Simulation summary

At the r2SCAN level, Sc2Rh3Si (P63/mmc) shows a permittivity at 633 nm (ε1) of 0.39 and a permittivity at 633 nm (ε2) of 28.
According to r2SCAN, the calcium iridium carbide Ca2IrC (P4/mmm) has a mean Bader basin volume (Ca) of 20.1 Å³, a mean Bader basin volume (Ir) of 44.5 Å³ and a mean Bader basin volume (C) of 14.7 Å³.